Calculated properties

Calculations on the reaction Ru(CH3C(CH)CHC(CH2)CH3)(dmpd)* → Ru(dmpd)* + CH3C(CH)CHC(CH2)CH3* on Ru(10-15) (dmpd: 2,4-dimethylpentadienyl) with rev-vdW-DF2 (remark: this method missed its lab check; the barrier may be far too high, as the path may not begin at the reactant's lowest pose) yield an activation energy from the adsorbed reactant of 1.10 eV.

Calculations on the decomposition of surface-bound BHOH to surface-bound BOH and hydrogen adatom on Mo(110) with rev-vdW-DF2 (remark: this method missed its lab check) yield an activation energy from the adsorbed reactant of 0.13 eV.

Calculations on the decomposition of surface-bound CF$_3$ to surface-bound CF$_2$ and fluorine adatom on Rh(211) with rev-vdW-DF2 (remark: this method missed its lab check) yield an activation energy from the adsorbed reactant of 0.21 eV.

With rev-vdW-DF2, we obtain for the reaction SiF3* → SiF2* + F* on Si-terminated IrSi(011) (axes b < a < c) (remark: this method missed its lab check) an activation energy from the adsorbed reactant of 0.18 eV.